According to r²SCAN, cubic zinc-blende Al0.75Sc0.25N with 4.17% of the cations substituted by La (zero pressure, one Al34Sc12La2N48 SQS) (remark: the same calculation in HSE06 missed its lab check) has a calculated bandgap (counting any defect levels) of 2.86 eV.
According to LDA, m-phase HfO2 (P21/c) containing lanthanum at 6.25% and niobium at 6.25% of all cations (Hf28La2Nb2O64 SQS supercell, one configuration, matched to the polar phase's (001) plane at 0% biaxial strain, own lowest-energy orientation) (remark: not checked against measurements) has a calculated bandgap (counting any defect levels) of 3.06 eV.
At the HSE06 on r²SCAN+rVV10 geometries level, antipolar orthorhombic (Pbca) ZrO2 (clamped to the polar phase's (001) plane at +2% biaxial strain, in its own lowest orientation) (remark: not checked against measurements) shows a calculated bandgap of 5.36 eV.
At the r²SCAN level, ZB AlN containing 12.5% magnesium and 12.5% silicon (cation basis) (zero pressure, one Al36Mg6Si6N48 SQS) (remark: the same calculation in HSE06 missed its lab check) shows a calculated bandgap (counting any defect levels) of 3.04 eV.
According to DD-PBE0 on r²SCAN+rVV10 geometries, perovskite CaZrO3 ((001) film at +2% biaxial strain, space group P21/m) (remark: not checked against measurements) has a calculated bandgap of 6.03 eV.
At the DD-PBE0 on r²SCAN+rVV10 geometries level, an anatase TiO2 supercell of 16 formula units containing 3 substitutional Ga (Ti site) and 1 interstitial Ga (minimum-energy configuration among those examined, symmetry P1, at zero applied stress) (remark: not checked against measurements) shows a calculated bandgap of 3.46 eV.
At the r²SCAN+rVV10 level, ZrO2 in the polar orthorhombic phase (space group Pca2_1, No. 29) with uncompensated V_O on 3.12% of O sites (Zr32O62 periodic cell, no epitaxial constraint, relaxed lattice) (remark: not checked against measurements) shows a calculated bandgap (counting any defect levels) of 1.60 eV.
According to r²SCAN, polar orthorhombic (Pca21) Hf0.5Zr0.5O2 with Sc on 6.25% of the cation sites and compensating vacancies on 1.56% of the O sites (clamped to the polar phase's (001) plane at 0% biaxial strain, in its own lowest orientation, one quasi-random Hf15Zr15Sc2O63 cell) (remark: not checked against measurements) has a calculated bandgap (counting any defect levels) of 3.95 eV.